DFT results

Rb3LaPm2Te6 [C2/m]
functional: r²SCAN+rVV10 shifted to the HSE06 gap
n(589 nm, E ⊥ ab): 2.57
refractive index for 589 nm light polarised parallel to the b-axis: 2.86
n (E ∥ a, λ = 589 nm): 2.86

MoEuRa₂O₆ [Fm3̄m]
functional: r²SCAN
remark: One compound that might be among its lowest competing phases, Ra3Eu4O9 (structure by analogy, space group R3, with 16 atoms in its primitive cell), went uncalculated, so the energy above the hull may be too low
E_hull: 0.0 meV/atom

LuNaO₂ [R3̄m]
functional: r²SCAN
average Na Bader charge: 0.86 e
average Lu Bader charge: 2.12 e
average O Bader charge: -1.49 e

HgAg₂SiS₄ [I4̄2m]
functional: r²SCAN+SOC
valence-band spin splitting Δv: 4 meV
k-linear spin-splitting coefficient of the valence band: 0.18 eV Å
conduction-electron spin splitting: 0.00 meV